Simulation summary

When ordered Bi$_{2}$Te$_{1.5}$S$_{1.5}$ (Pmn2$_{1}$) is calculated with optB86b-vdW (remark: doubtful: it includes the strain energy of another functional's geometry), the energy of mixing from Bi2S3 and Bi2Te3 in the Pnma structure is 55.35 meV/atom.